PtB (space group P-3m1) by hybrid DFT (HSE06) => calculated energy gap 0.00 eV
Sc3Pt2Zn (space group P4/mmm) by hybrid DFT (HSE06) (remark: doubtful) => near-Fermi-level density of states (DOS, window half-width ≈ 0.2 eV) 0.374 states/eV per atom